First-principles data

compound; space group; system; expt.; method; remark; conduction band minimum below the vacuum level [eV]
Al2TeSe; R3m; two-dimensional (2D) nanosheet, 1 ML; -; HSE06@PBE; doubtful; 3.36
wurtzite InSb; -; (10-10) face, 12.1 Å thick layer; InSb (zincblende, F-43m): electron affinity 4.59 eV (298 K); WC; -; 4.02
zincblende BAs; -; (110) face, 20.4 Å thick layer; -; PBE+rVV10L; -; 4.82
MoSeTe; R3m; two-dimensional (2D) nanosheet, 2 ML; -; optB88-vdW; doubtful; 3.67
HfZrO4; P2_1/c; (001) face, 5.4 Å thick layer; -; PBE; -; 3.14
ZnSiN2; R-3m; (11-20) surface, 5.6 Å film; -; PBE; -; 4.18
Hf3ZrSe8; -; two-dimensional (2D) nanosheet; -; r2SCAN; -; 5.00
t-HfO2; -; (100) face, 10.7 Å thick layer; HfO2 (phase not stated): electron affinity 2.5 eV; HSE06@PBE; -; 1.36